Computed values

In₂AlGaS₄ (P1)
functional: hybrid DFT (HSE06)
energy at which optical absorption first reaches 10 per micrometre: 1.385 eV
R(589 nm): 30.37 %
real part of the complex refractive index at 589 nm: 3.359
extinction coefficient k at 589 nm: 0.544
real part of the complex refractive index at 193 nm: 1.840
extinction coefficient k at 193 nm: 1.930

Li2ZnGeSe4 (Pmn21)
functional: hybrid DFT (HSE06)
E_form: -0.90 eV atom⁻¹

Pt₄CuZn₃ (I4/mmm)
functional: DFT (PBEsol)
density of states N(E) averaged over approximately EF ± 0.2 eV: 0.271 states/eV per atom

ZrCoZn5 (P4/mmm), -2.4% biaxial strain in the (001) plane
functional: DFT (PBEsol)
atomic volume: 15.1 Å³/atom

InAsS (C2/m)
functional: rev-vdW-DF2
E_form: -0.35 eV atom⁻¹

C₄Cl₃CoO₄Ge (R3)
functional: DD-RSH-CAM
calculated band gap: 7.34 eV

ordered Zn₀.₅Hg₀.₅Se (P2₁/m)
functional: r²SCAN+rVV10
CBM effective mass: 0.13 m_e

Ni₄Au₃ (I4/mmm)
functional: PET-OMat-S (machine-learned potential)
minimum optical phonon frequency ω_min at the Γ point (imaginary modes negative): 50.63 1/cm

Hf₃Au₅ (P4/mmm)
functional: SevenNet-0 (machine-learned potential)
bulk modulus K: 153 GPa

NbTiIr₆ (P6̄m2)
functional: PET-OMAD-S (machine-learned potential)
E_form: -0.66 eV atom⁻¹

FeCoIn (P3m1)
functional: TASK
magnetic moment: 1.39 Bohr magnetons per atom

SrAuP (P6₃/mmc)
functional: vdW-DF3-opt2
bulk modulus K: 69 GPa